DFT results

[r²SCAN] Ti-Co-Rh-Be compound TiCoRhBe (F-43m): r2SCAN electron-phonon resistivity at 300 K in the lowest-resistivity direction = 11.00 uOhm cm, maximum-to-minimum directional resistivity ratio from the r²SCAN functional = 1, phonon-limited resistivity at 77 K from the Ziman formula (r2SCAN) = 1.24 uOhm cm, phonon-limited TCR at 300 K = 0.41 % per K, electron transport lifetime τtr at 300 K (Drude model, r2SCAN) = 138.3 fs, ħω_p (r²SCAN) = 1.79 eV
[r²SCAN] Y-Rh-Al compound Y2RhAl (Fm-3m): r2SCAN electron-phonon resistivity at 300 K in the lowest-resistivity direction = 29.06 uOhm cm, maximum-to-minimum directional resistivity ratio from the r²SCAN functional = 1, phonon-limited resistivity at 77 K from the Ziman formula (r2SCAN) = 6.22 uOhm cm, r2SCAN phonon-limited TCR at 300 K = 0.346 % per K, electron transport lifetime τtr at 300 K (Drude model, r2SCAN) = 8.0 fs, ħω_p (r²SCAN) = 4.58 eV
[r²SCAN] Mg2Pd4Si (P4/mmm): r2SCAN electron-phonon resistivity at 300 K in the lowest-resistivity direction = 7.52 uOhm cm, maximum-to-minimum directional resistivity ratio from the r²SCAN functional = 1.53, phonon-limited resistivity at 77 K from the Ziman formula (r2SCAN) = 1.73 uOhm cm, r2SCAN phonon-limited TCR at 300 K = 0.36 % per K, electron transport lifetime τtr at 300 K (Drude model, r2SCAN) = 18.5 fs, ħω_p (r²SCAN) = 5.19 eV
[r²SCAN] LiPd2CuH (P4/mmm): r2SCAN electron-phonon resistivity at 300 K in the lowest-resistivity direction = 7.22 uOhm cm, maximum-to-minimum directional resistivity ratio from the r²SCAN functional = 1.25, phonon-limited resistivity at 77 K from the Ziman formula (r2SCAN) = 1.04 uOhm cm, phonon-limited TCR at 300 K = 0.43 % per K, electron transport lifetime τtr at 300 K (Drude model, r2SCAN) = 21.3 fs, ħω_p (r²SCAN) = 5.45 eV
[r²SCAN] Li-Y-Sn compound Li2YSn (Fm-3m): r2SCAN electron-phonon resistivity at 300 K in the lowest-resistivity direction = 37.26 uOhm cm, maximum-to-minimum directional resistivity ratio from the r²SCAN functional = 1, phonon-limited resistivity at 77 K from the Ziman formula (r2SCAN) = 7.39 uOhm cm, r2SCAN phonon-limited TCR at 300 K = 0.36 % per K, electron transport lifetime τtr at 300 K (Drude model, r2SCAN) = 7.4 fs, ħω_p (r²SCAN) = 4.22 eV
[r²SCAN] CrB-type ScSi: r2SCAN electron-phonon resistivity at 300 K in the lowest-resistivity direction = 8.78 uOhm cm, phonon-limited resistivity–density product at 300 K = 60.0 μΩ cm g/cm³
[r²SCAN] Zr-Ga-Al compound ZrGa2Al (I4/mmm): r2SCAN electron-phonon resistivity at 300 K in the lowest-resistivity direction = 9.36 uOhm cm, maximum-to-minimum directional resistivity ratio from the r²SCAN functional = 3.08, phonon-limited resistivity at 77 K from the Ziman formula (r2SCAN) = 1.66 uOhm cm, r2SCAN phonon-limited TCR at 300 K = 0.372 % per K, electron transport lifetime τtr at 300 K (Drude model, r2SCAN) = 19.7 fs, ħω_p (r²SCAN) = 4.54 eV
[r²SCAN] CaPdH2 (P4/mmm): r2SCAN electron-phonon resistivity at 300 K in the lowest-resistivity direction = 6.90 uOhm cm, maximum-to-minimum directional resistivity ratio from the r²SCAN functional = 2.19, phonon-limited resistivity at 77 K from the Ziman formula (r2SCAN) = 0.85 uOhm cm, phonon-limited TCR at 300 K = 0.59 % per K, electron transport lifetime τtr at 300 K (Drude model, r2SCAN) = 16.2 fs, ħω_p (r²SCAN) = 5.99 eV
[r²SCAN] LiMgPt2 (Fm-3m): r2SCAN electron-phonon resistivity at 300 K in the lowest-resistivity direction = 3.38 uOhm cm, maximum-to-minimum directional resistivity ratio from the r²SCAN functional = 1, resistivity due to phonon scattering at 77 K, calculated with Ziman's formula = 0.68 uOhm cm, r2SCAN phonon-limited TCR at 300 K = 0.36 % per K, electron transport lifetime τtr at 300 K (Drude model, r2SCAN) = 26.8 fs, ħω_p (r²SCAN) = 7.36 eV
[r²SCAN] Mg-Ni-Be compound Mg2Ni3Be (R-3m): r2SCAN electron-phonon resistivity at 300 K in the lowest-resistivity direction = 6.57 uOhm cm, maximum-to-minimum directional resistivity ratio from the r²SCAN functional = 2.72, phonon-limited resistivity at 77 K from the Ziman formula (r2SCAN) = 1.17 uOhm cm, phonon-limited TCR at 300 K = 0.40 % per K, electron transport lifetime τtr at 300 K (Drude model, r2SCAN) = 20.1 fs, ħω_p (r²SCAN) = 4.63 eV
[r²SCAN] lanthanum cobalt silicide LaCoSi3 (I4mm): r2SCAN electron-phonon resistivity at 300 K in the lowest-resistivity direction = 25.96 uOhm cm, maximum-to-minimum directional resistivity ratio from the r²SCAN functional = 1.21, phonon-limited resistivity at 77 K from the Ziman formula (r2SCAN) = 2.77 uOhm cm, r2SCAN phonon-limited TCR at 300 K = 0.398 % per K, electron transport lifetime τtr at 300 K (Drude model, r2SCAN) = 12.0 fs, ħω_p (r²SCAN) = 3.85 eV
[r²SCAN] B2 TiRu: r2SCAN electron-phonon resistivity at 300 K in the lowest-resistivity direction = 5.21 uOhm cm, maximum-to-minimum directional resistivity ratio from the r²SCAN functional = 1, phonon-limited resistivity at 77 K from the Ziman formula (r2SCAN) = 0.47 uOhm cm, phonon-limited TCR at 300 K = 0.398 % per K, electron transport lifetime τtr at 300 K (Drude model, r2SCAN) = 42.0 fs, ħω_p (r²SCAN) = 4.73 eV
[r²SCAN] Ca1 La2 Po2 Sb1 (P-3m1): r2SCAN electron-phonon resistivity at 300 K in the lowest-resistivity direction = 28.89 uOhm cm, maximum-to-minimum directional resistivity ratio from the r²SCAN functional = 4.69, phonon-limited resistivity at 77 K from the Ziman formula (r2SCAN) = 7.84 uOhm cm, r2SCAN phonon-limited TCR at 300 K = 0.35 % per K, electron transport lifetime τtr at 300 K (Drude model, r2SCAN) = 17.9 fs, ħω_p (r²SCAN) = 2.64 eV
[r²SCAN] Th-Pd-Be compound ThPd2Be2 (I4/mmm): r2SCAN electron-phonon resistivity at 300 K in the lowest-resistivity direction = 20.99 uOhm cm, maximum-to-minimum directional resistivity ratio from the r²SCAN functional = 1.14, phonon-limited resistivity at 77 K from the Ziman formula (r2SCAN) = 3.80 uOhm cm, r2SCAN phonon-limited TCR at 300 K = 0.379 % per K, electron transport lifetime τtr at 300 K (Drude model, r2SCAN) = 9.5 fs, ħω_p (r²SCAN) = 4.76 eV
[r²SCAN] B1 Be1 Nb2 P1 (P-6m2): r2SCAN electron-phonon resistivity at 300 K in the lowest-resistivity direction = 28.09 uOhm cm, maximum-to-minimum directional resistivity ratio from the r²SCAN functional = 1.09, phonon-limited resistivity at 77 K from the Ziman formula (r2SCAN) = 2.43 uOhm cm, phonon-limited TCR at 300 K = 0.43 % per K, electron transport lifetime τtr at 300 K (Drude model, r2SCAN) = 21.5 fs, ħω_p (r²SCAN) = 2.77 eV
[r²SCAN] Li-Pt-Zn compound LiPt2Zn (Fm-3m): r2SCAN electron-phonon resistivity at 300 K in the lowest-resistivity direction = 4.23 uOhm cm, maximum-to-minimum directional resistivity ratio from the r²SCAN functional = 1, phonon-limited resistivity at 77 K from the Ziman formula (r2SCAN) = 0.82 uOhm cm, r2SCAN phonon-limited TCR at 300 K = 0.36 % per K, τ_Drude(300 K) = 24.1 fs, ħω_p (r²SCAN) = 6.94 eV
[r²SCAN] strontium palladium silicide SrPdSi3 (I4mm): r2SCAN electron-phonon resistivity at 300 K in the lowest-resistivity direction = 18.73 uOhm cm, maximum-to-minimum directional resistivity ratio from the r²SCAN functional = 2.03, phonon-limited resistivity at 77 K from the Ziman formula (r2SCAN) = 2.89 uOhm cm, phonon-limited TCR at 300 K = 0.381 % per K, electron transport lifetime τtr at 300 K (Drude model, r2SCAN) = 7.9 fs, ħω_p (r²SCAN) = 5.25 eV
[r²SCAN] half-Heusler ZrRuSb: r2SCAN electron-phonon resistivity at 300 K in the lowest-resistivity direction = 62.81 uOhm cm
[r²SCAN] LiNi2Si (Fm-3m): r2SCAN electron-phonon resistivity at 300 K in the lowest-resistivity direction = 6.36 uOhm cm, maximum-to-minimum directional resistivity ratio from the r²SCAN functional = 1, phonon-limited resistivity at 77 K from the Ziman formula (r2SCAN) = 0.81 uOhm cm, r2SCAN phonon-limited TCR at 300 K = 0.38 % per K, electron transport lifetime τtr at 300 K (Drude model, r2SCAN) = 15.8 fs, ħω_p (r²SCAN) = 6.98 eV
[r²SCAN] C1 P1 Ti2 (P6_3/mmc): r2SCAN electron-phonon resistivity at 300 K in the lowest-resistivity direction = 26.63 uOhm cm
[r²SCAN] Hf1 S1 Si1 (P4/nmm): r2SCAN electron-phonon resistivity at 300 K in the lowest-resistivity direction = 12.13 uOhm cm, maximum-to-minimum directional resistivity ratio from the r²SCAN functional = 6.68, phonon-limited resistivity at 77 K from the Ziman formula (r2SCAN) = 1.62 uOhm cm, r2SCAN phonon-limited TCR at 300 K = 0.411 % per K, electron transport lifetime τtr at 300 K (Drude model, r2SCAN) = 37.3 fs, ħω_p (r²SCAN) = 2.78 eV
[r²SCAN] As1 Nb1 Si1 (P4/nmm): r2SCAN electron-phonon resistivity at 300 K in the lowest-resistivity direction = 37.26 uOhm cm, maximum-to-minimum directional resistivity ratio from the r²SCAN functional = 1.38, resistivity due to phonon scattering at 77 K, calculated with Ziman's formula = 5.26 uOhm cm, r2SCAN phonon-limited TCR at 300 K = 0.38 % per K, electron transport lifetime τtr at 300 K (Drude model, r2SCAN) = 26.0 fs, ħω_p (r²SCAN) = 2.14 eV
[r²SCAN] Ca-Tl compound CaTl2 (P6_3/mmc): r2SCAN electron-phonon resistivity at 300 K in the lowest-resistivity direction = 43.07 uOhm cm, maximum-to-minimum directional resistivity ratio from the r²SCAN functional = 1.2, phonon-limited resistivity at 77 K from the Ziman formula (r2SCAN) = 10.32 uOhm cm, r2SCAN phonon-limited TCR at 300 K = 0.34 % per K, electron transport lifetime τtr at 300 K (Drude model, r2SCAN) = 12.3 fs, ħω_p (r²SCAN) = 2.96 eV
[r²SCAN] rubidium cobalt phosphide RbCo2P2 (I4/mmm): r2SCAN electron-phonon resistivity at 300 K in the lowest-resistivity direction = 12.51 uOhm cm, maximum-to-minimum directional resistivity ratio from the r²SCAN functional = 19.78, phonon-limited resistivity at 77 K from the Ziman formula (r2SCAN) = 1.88 uOhm cm, r2SCAN phonon-limited TCR at 300 K = 0.401 % per K, τ_Drude(300 K) = 25.4 fs, ħω_p (r²SCAN) = 3.25 eV